Computed values

Within LAK ΔSCF on r²SCAN geometries, a Zn atom (with a share of the trapped electrons; neighbours O at 1.92, 2.09 and 2.11 Å; nearest metal Ga at 2.44 Å; 1.77 Å from the defect) at an O vacancy (charge 0; the missing O was bonded to 1 Ga and 2 Zn; nearest metals Ga at 1.4 Å, Zn at 1.8 Å, Zn at 1.9 Å, Ga at 2.9 Å and Ga at 3.0 Å) in amorphous InGaZnO4 (cooled at 3 K/ps) (remark: not checked against measurements; a learned potential made the glass) is found to have a core-level Zn 2p binding-energy shift (relative to its element's mean in the defect-free film) of 0.00 eV.